Task: estimate the DFT-LDA result for bilayer α-In2Se3 with AcBbA BcCaB stacking (tetrahedral sides facing each other) (under a vertical pressure of 0.5 GPa, sites lettered from the bottom, anions in capitals) (remark: not checked against measurements; a layer's own planes slip at some shifts, so it may keep its form only by symmetry).
Answer: vdW gap d_vdW (atomic plane to atomic plane) 2.811 Å, change in electrostatic potential from the bottom vacuum to the top vacuum -15.8 mV, interlayer shear phonon frequency with the layers treated as rigid 14.6 1/cm, ω_LBM (rigid layers) 25.4 1/cm and interlayer electrostatic potential difference (top minus bottom, averaged over each layer's atoms) -17.6 mV

Task: estimate the r2SCAN with semicore states result for an O atom (bonded to 1 In, 1 Ga and 2 Zn at 1.94 to 2.20 Å) in amorphous InGaZnO4 (cooled at 3 K/ps) (defect-free, quenched sample 2) (remark: such values missed their lab check; a learned potential made the glass).
Answer: electric quadrupole coupling constant C_Q of the O-17 nucleus -1.71 MHz

Q: What does RPBE//rev-vdW-DF2 give for the (10-11) surface of Pd2Si (palladium silicide) (P-62m, No. 189) (outer planes as cut: Pd/Pd/Pd/Pd at depths of 0.0/0.3/0.6/1.1 Å) (remark: not checked against measurements)?
A: The γ_surf (at mid-range chemical potentials) is 1.35 J/m².

Q: What does transition-state theory on PBE0-D3(BJ) give for the gas-phase reaction Ge(NEt2)4 → GeH(NEt2)3 + EtN=CHMe (remark: not checked against measurements)?
A: The log10 of the HPL rate constant k∞ in s⁻¹ at 200 °C is -18.2, the log10 of the HPL rate constant k∞ in s⁻¹ at 300 °C is -12.6 and the log10 of the HPL rate constant k∞ in s⁻¹ at 400 °C is -8.8.

Q: What does ωB97M-V/SMD//B3LYP-D4 give for the intermediate in the aqueous cleavage of the Si-O bond of Si(CH3)3-OSi(OH)3 (a cluster model of a silylated oxide or low-k film) by HO2⁻ (keeping its O-O bond) (3 further explicit waters, etchant at 1 mol/L, associative path; at this point: adduct)?
A: The Wiberg bond index of the Si–O bond to the leaving group is 0.43, the IAO charge on the central Si atom is 1.50 e and the IAO charge q(O) of the leaving atom is -1.03 e.

Task: estimate the scalar-relativistic r2SCAN result for a pair of neutral Co and Os atoms in vacuum (lowest electronic state found).
Answer: highest occupied orbital eigenvalue εH at 0.8 Å -4.75 eV, highest occupied orbital eigenvalue εH at 0.9 Å -4.65 eV, highest occupied orbital eigenvalue εH at 1 Å -4.52 eV, highest occupied orbital eigenvalue εH at 1.1 Å -3.91 eV, highest occupied orbital eigenvalue εH at 1.2 Å -3.96 eV and highest occupied orbital eigenvalue εH at 1.3 Å -4.01 eV

Task: estimate the r2SCAN ΔSCF on r2SCAN+rVV10 geometries result for a Si atom (in ClSi; bonded to Cl, and to 3 W of the surface) of the adsorbed product of the step SiH2Cl2 → SiH2Cl* + Cl* on pristine W(110) (coverage 0.88 per nm²) (remark: its lab check passed, but had no case like this; the product may have lower forms).
Answer: Si 2p3/2 core-level binding energy (CLBE, Fermi-level reference, aligned to one measured peak) 100.43 eV

Task: estimate the rev-vdW-DF2 result for CH3N(CH3)CH2CN(CH3)CH3* dissociation into CH3N(CH3)CH2C* and N(CH3)2* on the Al/Ni-terminated NiAl(110) surface (remark: this method missed its lab check).
Answer: Ea from the adsorbed reactant 0.62 eV

Task: estimate the optB88-vdW//r2SCAN+rVV10 result for the reaction O-H* + Mo(NMe2)4 → O-Mo(NMe2)3* + HNMe2 (Mo(NMe2)4 = tetrakis(dimethylamido)molybdenum) at a full inhibitor layer of (dimethylamino)trimethylsilane (bound by SiMe3(NMe2) + H* → SiC3H9* + C2H7N; 2.8 per nm²), less one molecule per cell, on a-SiO2 with an OH site density of 4.1 sites/nm² (1.45 nm² cell) (remark: not checked against measurements; its electronic state is in doubt; one patch of a glass that a learned potential made; the slab has a lower form).
Answer: reaction energy from the separated reactants to the adsorbed products -1.21 eV

Q: What does HSE06 on r2SCAN geometries give for a Zn atom (bonded to 4 O; 3.08 Å from the defect) at an O vacancy holding two H (charge 0; as two H on metals; the missing O was bonded to 1 Ga and 3 Zn; nearest metals Zn at 1.6 Å, Ga at 1.9 Å, Zn at 1.9 Å, Zn at 3.0 Å and Zn at 3.2 Å) in a-Ga-Zn-O (cation ratio Ga:Zn = 1:2) (remark: such values missed their lab check; a learned potential made the glass)?
A: The ⁶⁷Zn C_Q is 37.5 MHz.

Q: What does r2SCAN ΔSCF give for a Ga atom (neighbours O at 1.81, 1.81 and 1.91 Å; H at 1.60 Å; nearest metal Zn at 2.72 Å; 1.6 Å from the defect) at an O vacancy holding two H (charge 0; as two H on metals; the missing O was bonded to 1 In, 2 Ga and 1 Zn; nearest metals Ga at 1.8 Å, Ga at 2.1 Å, In at 2.1 Å, Zn at 2.6 Å and Zn at 3.6 Å) in amorphous mixed oxide of indium, gallium and zinc in the atomic proportions 1:2:1 (remark: not checked against measurements; a learned potential made the glass)?
A: The Ga 2p chemical shift in binding energy, referenced to the average of all Ga sites in the defect-free film is -0.04 eV.

Q: What does ωB97M(2)//PBE0-D3(BJ) give for the gas-phase reaction Mg(nacnac)2 → Mg(nacnac) + nacnac (nacnac: N,N'-dimethyl-2,4-pentanediiminato) (remark: not checked against measurements)?
A: The ΔH_diss(298 K) of the bond is 459.0 kJ/mol.

Q: What does r2SCAN+rVV10//rev-vdW-DF2 give for the decomposition of adsorbed CH2C to adsorbed CH2 and adsorbed atomic carbon over the Si-terminated (021) surface of C49-phase TiSi2 (lattice constants a < c < b) (remark: not checked against measurements)?
A: The ΔE of reaction with adsorbates at infinite separation is -0.40 eV.

Q: What does HSE06 on r2SCAN+rVV10 geometries give for a slab model of the orthorhombic Pca21 ZrO2 (010) surface (free-standing, 4 cation layers) (polar axis c, in-plane lattice relaxed, with areas as cut, bare) (remark: this method missed its lab check; the k-mesh can miss a band edge)?
A: The ionisation potential from the bulk valence band maximum averaged over the two faces is 8.57 eV.

Task: estimate the DFT (r2SCAN) result for the Bi_Ta defect in B-Ta2O5.
Answer: Q_Bader(Bi), q = +2 2.66 e, Q_Bader(Bi), q = 0 2.72 e and Q_Bader(Bi), q = -2 2.10 e

Q: What does r2SCAN+rVV10 give for a free-standing (001) film of 6 cation layers cut from polar orthorhombic (Pca21) HfO2 (polar axis c, 1×2 cell, with 2 × (OH⁻ added on the positive face and H⁺ added on the negative face), doped with 2 Nd for Hf and 1 O vacancy per 52 Å² cell, dopants in the middle layers) (remark: not checked against measurements; the doped film is only metastable; sensitive to the arrangement of H; its sign can depend on which middle layer the dopants took)?
A: The dopant-induced shift in the vacuum-level step ΔE_vac (P+ surface minus P− surface) is -1.49 eV.

Q: What does LAK on r2SCAN geometries give for an O atom (bonded to 2 In and 1 Zn; 3.96 Å from the defect) at interstitial H (charge +1; as a hydroxyl; nearest metals Zn at 2.4 Å, Ga at 2.5 Å, In at 2.7 Å, Zn at 2.8 Å and Ga at 3.1 Å) in amorphous mixed oxide of indium, gallium and zinc in the atomic proportions 2:1:1 (remark: such values missed their lab check; a learned potential made the glass; the sign means little, as η is near 1)?
A: The electric quadrupole coupling constant C_Q of the O-17 nucleus is -2.55 MHz.

Q: What does ωB97M-V//ωB97X-D3(BJ) give for the gas-phase dissociation Me2C=CH2⁺ → CH3C(CH2)2 + H⁺ (parent molecule: isobutene) (remark: not checked against measurements)?
A: The E_diss at 0 K is 8.30 eV.

Q: What does r2SCAN+rVV10 give for the reaction [CH3S]* + MoO2Cl2 → Cl* + [CH3S]MoO2Cl at a full inhibitor layer of methanethiol (bound by MeSH + OH* → CH3S* + H2O; 4.5 per nm²) on amorphous Al2O3 with 7.2 OH per nm² (1.11 nm² cell) (remark: not checked against measurements; an unconfirmed saddle; one patch of a glass that a learned potential made; the slab has a lower form)?
A: The ΔETS (vs. separated reactants) is -0.33 eV and the activation barrier relative to the adsorbed state is 0.81 eV.

Q: What does ωB97M-V/SMD//B3LYP-D4 with no outer waters give for aqueous [La(OH)2(H2O)5]⁺ (distorted pentagonal bipyramidal, singlet)?
A: The intrinsic atomic orbital (IAO) charge of the La atom is 1.68 e, the ⟨q_IAO⟩ of the OH ligands is -0.60 e, the average intrinsic atomic orbital (IAO) charge per coordinated water molecule is 0.10 e and the most positive H atomic charge (IAO) is 0.427 e.

Q: What does r2SCAN with HSE06 band edges give for Rh on Si's site in diamond cubic Si (Fd-3m) (remark: less sure for a partly filled d or f shell)?
A: The ε(+/0) − Ev is 0.62 eV and the Ec − ε(+/0) is 0.53 eV.
In experiments on Si (Fd-3m), the defect level below the conduction band is 0.58 eV (for Rh, donor, substitutional, DLTS).

Q: What does ωB97M-V/C-PCM//B3LYP-D4 give for the aqueous oxidation of the Ge-Te bond of GeH2(OH)-TeGeH3 (a cluster model of GeTe) by H2O2 (3 further explicit waters, etchant at 1 mol/L, multistep oxidation) (remark: this method missed its lab check; probably too high, as this functional overestimates saddles with a long O-O bond)?
A: The Gibbs energy of the first transition state relative to the separated reactants (Te-O forms, O-O breaks and H transfer, 25 °C) is 125.3 kJ/mol.

Task: estimate the LAK on r2SCAN geometries result for a Ga atom (bonded to 4 O; 2.25 Å from the defect) at interstitial H (charge -1; as H on metal; nearest metals Ga at 1.6 Å, Ga at 2.3 Å, Zn at 2.6 Å, Zn at 3.1 Å and Zn at 3.3 Å) in amorphous mixed oxide of indium, gallium and zinc in the atomic proportions 1:3:6 (remark: such values missed their lab check; a learned potential made the glass; usually not the lowest form at this charge).
Answer: gallium-71 quadrupolar coupling C_Q -21.6 MHz

Q: What does HSE06 (partly with r2SCAN force constants) + T-matrix and Boltzmann transport give for Se on As's site in zinc-blende GaAs (F-43m) (charge +1, no free-carrier scattering, 1e20 defects/cm³, 300 K, relaxation-time approximation) (remark: the same calculation in r2SCAN missed its lab check on dopants that give free carriers; the defect's scattering is probably a little low)?
A: The vibrational frequency below which modes carry 50% of the phonon heat flux is 1.7 THz and the phonon mean free path ℓ at which the normalised accumulated κ is 50% is 220 nm.